Computed values

We ran DFT-PBEsol on a v_Se^0 center (3-fold site) in monoclinic Ga2SSe2 (space group Cm) (30-atom supercell) and found that its computed gap between filled and empty levels is 0.077 eV.
When cubic intermetallic VWMoMn (space group F-43m) is calculated with hybrid DFT (HSE06), the computed gap between filled and empty levels is 0.050 eV.
When a Sn_Ga center in orthorhombic gallium aluminum antimonide (GaAlSb2) (space group Pca2_1) (1 in every 8 substituted) is calculated with r2SCAN+SOC, the computed gap between filled and empty levels is 0.000 eV.
We ran hybrid DFT (HSE06) on an Ag_Cd center (site 5 of 7) in rhombohedral Cd7Se6Te (space group R3m) (1 in every 21 substituted) and found that its computed gap between filled and empty levels is 0.000 eV.
We ran DD-r2SCANH on a Sb_Si center (site 5 of 5) in triclinic CaO5Si2 (1 in every 8 substituted) and found that its computed gap between filled and empty levels is 3.711 eV, its net spin moment of the cell is 1 μB and its largest spin moment on one atom is 0.248 μB.
We ran DFT (LDA) on a Sn_Cd center in chalcopyrite As2CdGe (space group I-42d) (1 in every 8 substituted) and found that its computed gap between filled and empty levels is 0.000 eV.
When chalcopyrite AgInTe2 is calculated with DFT-PBEsol, the computed gap between filled and empty levels is 0.074 eV.
When an Ag_i^0 center in monoclinic Ag5Br2F3 (space group C2/m) (30-atom supercell) is calculated with r2SCAN+D3(BJ), the computed gap between filled and empty levels is 0.000 eV.
When C54 Al2Ru is calculated with LDA (VWN), the computed gap between filled and empty levels is 0.066 eV.
We ran PBEsol+D3 on a v_P^0 center in tetragonal Al2In2PSb3 (space group P-4m2) (32-atom supercell) and found that its computed gap between filled and empty levels is 0.000 eV.
When a v_Mn^0 center in rhombohedral manganese tungsten oxide (Mn3WO6) (space group R-3) (40-atom supercell) is calculated with hybrid DFT (HSE06) (remark: not the ground state), the computed gap between filled and empty levels is 1.687 eV, the net spin moment of the cell is 53 μB and the largest spin moment on one atom is 4.364 μB.
We ran GFN1-xTB (tight binding) on a neutral Si vacancy (next to 2 Ge and 2 Si) in Ge2Si3 (space group I41) (40-atom cell) and found that its computed gap between filled and empty levels is 0.000 eV.
When a Zr_Mg center in cubic magnesium silicide (Mg2Si) (space group Fm-3m) (x_Zr = 3.85%) is calculated with DFT (r2SCAN), the computed gap between filled and empty levels is 0.000 eV.
We ran r2SCAN+SOC on In2Ga4As3Sb3 (space group P31m) and found that its computed gap between filled and empty levels is 0.000 eV.
We ran DFT-PBEsol on a neutral P vacancy (next to 3 Al and 1 In) in In2AlP3 (space group P21) (24-atom cell) and found that its computed gap between filled and empty levels is 0.000 eV.
When a Bi_Te center (site 4 of 4) in trigonal SeTeZn2 (space group P3m1) (1 in every 12 substituted) is calculated with DFT-PBEsol (remark: doubtful: the moment doesn't fit the electron count, so bands are partly filled on this k-mesh), the computed gap between filled and empty levels is 0.000 eV.
We ran DFT-PBEsol on a Te_Zn^0 center (next to 4 Te) in orthorhombic Cd3S2Te3Zn2 (space group Imm2) (30-atom supercell) and found that its computed gap between filled and empty levels is 0.000 eV.
When a C_N center in rhombohedral BrIN2Sr4 (space group R-3m) (1 in every 8 substituted) is calculated with HSEsol, the computed gap between filled and empty levels is 1.289 eV and the net spin moment of the cell is 1 μB.
We ran hybrid DFT (HSE06) on a Sr_i^0 center in trigonal lithium strontium chromium fluoride (LiSrCrF6) (space group P312) (27-atom supercell) and found that its computed gap between filled and empty levels is 3.111 eV, its net spin moment of the cell is 11 μB and its largest spin moment on one atom is 3.731 μB.
We ran BLYP on a Rh_Ag center in 3R-AgInO2 (1 in every 7 substituted) and found that its computed gap between filled and empty levels is 0.000 eV.
We ran HSE12s on a Ni_Li center in orthorhombic lithium calcium antimonide (LiCaSb) (space group Pnma) (1 in every 8 substituted) and found that its computed gap between filled and empty levels is 0.838 eV and its largest spin moment on one atom is 0.978 μB.
When a Bi_Te center in monoclinic Cd3SSeTe (space group Cc) (1 in every 6 substituted) is calculated with MS1, the computed gap between filled and empty levels is 0.000 eV.
We ran DD-RSH-CAM on a C_N center (next to 4 Al) in orthorhombic scandium aluminum nitride (ScAl3N4) (space group Amm2) (1 in every 32 substituted) and found that its computed gap between filled and empty levels is 2.491 eV, its net spin moment of the cell is 1 μB and its largest spin moment on one atom is 0.331 μB.
We ran hybrid DFT (HSE06) on a v_Ga^0 center (3-fold site) in monoclinic Al4Ga2N3P3 (space group Cm) (24-atom supercell) and found that its computed gap between filled and empty levels is 0.000 eV and its largest spin moment on one atom is 0.342 μB.